Simulation summary

1. single nickel adatom on one pseudomorphic layer of Ni on Ru(0001): PBEsol (remark: the added element's arrangement is assumed) energy in the hcp hollow less that in the fcc hollow -0.292 eV